{"compound": "C", "space_group": "Fd-3m", "system": "Pt on C's site, net spin 0 μB at charge 0 and 1 μB at charge -1, in a metastable form at charge -1", "method": "HSE06", "remark": "the spin is unsure; such barriers missed their lab check, and real ones can be far lower", "Marcus barrier for electron capture in charge state 0 [eV]": 2.36}